Simulation summary

Within PBEsol, a 2D sheet of TiCrBr2Cl4 is found to have a mean nearest-neighbour distance of 2.392 Å, an out-of-plane distance between the outermost atoms of 3.021 Å, a cell length a of 6.230 Å, a cell parameter along the b axis of 10.71 Å, an average nearest-neighbor distance around Cl (CN = 2) of 2.368 Å and an average nearest-neighbor distance around Br (CN = 2) of 2.517 Å.

The (11-20) face of AgCrS2 (R3m) (slab thickness = 7.1 Å) was studied in PBE, where its ionization potential (IP) equals 4.9 eV.

Within PBEsol, MgAl7P8 (P-4m2) (two solute atoms far from each other) (remark: doubtful) is found to have a pair interaction energy E_int (negative values indicate attraction) of 0.113 eV.

Within WC, Al5GaN6 (P31m) is found to have a volume of 11 Å3/atom.